Simulation summary

1. orthorhombic ordered Si0.5Sn0.5 (Imm2): GFN1-xTB (tight binding) volume per atom 27.1 A^3/atom
2. rhombohedral Y3AlN4 (R-3m), constrained to the Y3ScN4 lattice: PBE wavenumber of the lowest-lying optical phonon at the Brillouin zone centre (negative if imaginary) 38.71 1/cm
3. CoPtPdNi (P4mm): WC density of states within about 0.2 eV of the Fermi energy 1.175 states/eV per atom, average v_F 3.211 10⁵ m/s, near-E_F spin polarization -62.84 %, maximum spin magnetic moment on a single atom 1.976 μ_B
4. hexagonal Bi2InGaO6 (P-6m2): PBEsol calculated E_g (direct) 1.899 eV
5. monoclinic zirconium orthosilicate (P21/c): r2SCAN CBM effective mass 1.03 m_e
6. Ti2PtNiSi4 (Pm): PBEsol ΔH_f -0.53 eV/atom
7. hexagonal CeZn5 (P6/mmm), +1.2% (11-20) biaxial strain: PET-OMat-S (machine-learned potential) strain-induced change in total energy 2.031 meV/atom, mean in-plane stress σ_∥ (positive = tensile) 1.475 GPa
8. rhombohedral CdSnS3 (R32): SevenNet-0 (machine-learned potential) volume per atom 22.9 A^3/atom